Calculations on the Si–Si complex (Si_Zr–Si_Zr) in monoclinic zirconium oxide (space group P21/c, monoclinic) (charge -1, spin 1/2, about C1 symmetry, nucleus: O with 4 Zr at 2.14 to 2.29 Å, 3.91 Å from the atom with the most spin) with r2SCAN on HSE06 geometries (remark: this charge is never the stable one) yield a quadrupolar coupling constant χ of oxygen-17 of -0.98 MHz and an atomic spin population (Voronoi partitioning) of 0.040 electrons.

Calculations on a surface Zn atom (bonded to 4 O; 1.3 Å below the adsorbate-free surface's top heavy atom; one of 2 alike) beside the adsorbed product of the step O-H* + Ti(OiPr)4 → O-Ti(OiPr)3* + iPrOH on hydroxylated w-ZnO(0001) with a bridging OH coverage of 5.6 nm⁻² (at a coverage of 0.92/nm²) with r2SCAN ΔSCF on r2SCAN+rVV10 geometries (remark: its lab check passed, but had no case like this; the slab has an unscreened polarization field; the product may have lower forms) yield a final-state contribution to the Zn 2p3/2 core-level shift relative to the substrate peak of 0.16 eV.